Calculations on an Al atom (in C2H6Al; bonded to 2 C, and to 2 Ru of the surface) of reacted AlMe2Cl (split into C2H6Al (on Ru) and Cl (on Al and Ru)) on bare RuAl(110) surface (adsorbate coverage of 1.00 per nm²) with RPBE ΔSCF on r2SCAN+rVV10 geometries (remark: its lab check passed, but had no case like this; other products may be lower) yield a core-level Al 2p3/2 binding-energy shift (relative to the substrate's own line) of 0.93 eV.
With PBEsol ΔSCF on r2SCAN+rVV10 geometries, we obtain for a surface Al atom (bonded to 5 O, and to F of the adsorbate; 3.5 Å below the adsorbate-free surface's top heavy atom) beside reacted XeF2 (split into Xe (with no bond to the surface) and 2 × F (on Al)) on amorphous Al2O3 surface at a coverage of 7.2 OH per nm² (adsorbate coverage of 0.90 per nm²) (remark: its lab check passed, but had no case like this; one small patch, and a learned potential made the glass; the surface is metastable, as it has a lower form; other products may be lower) a core-level Al 2p3/2 binding-energy shift (relative to the substrate's own line) of -0.08 eV.
With r2SCAN ΔSCF on r2SCAN+rVV10 geometries, we obtain for a surface Al atom (bonded to F and 3 N; 1.7 Å below the surface's top heavy atom; one of 3 alike) of AlN (0001) face with adsorbed fluorine (F/top-layer Al atomic ratio = 0.75) (remark: its lab check passed, but had no case like this; the slab has an unscreened polarization field; the slab's own field lowers the top's lines by roughly 0.55 eV against the substrate's) a core-level Al 2p3/2 binding-energy shift (relative to the substrate's own line) of 0.04 eV and an initial-state part of the Al 2p3/2 shift (relative to the substrate's own line) of -0.39 eV.
With PBEsol ΔSCF on r2SCAN+rVV10 geometries, we obtain for a surface Al atom (bonded to 6 Ni and 2 Al, and to C of the adsorbate; 0.2 Å above the adsorbate-free surface's top heavy atom) beside intact adsorbed CF3 on bare NiAl(110) surface (adsorbate coverage of 1.08 per nm²) (remark: its lab check passed, but had no case like this; at best metastable, as a reacted form is lower) a core-level Al 2p3/2 binding-energy shift (relative to the substrate's own line) of -0.14 eV.
With HSE06 ΔSCF on r2SCAN+rVV10 geometries, we obtain for an Al atom (bonded to Cl, and to O of the surface) of intact adsorbed AlCl on α-cristobalite SiO2(101) with 4.9 single silanols per nm² (coverage 0.61 per nm²) (remark: not checked against measurements; at best metastable, as a reacted form is lower) a core-level Al 2p3/2 binding-energy shift (relative to Al bonded to Cl in gaseous aluminium monochloride) of -1.93 eV.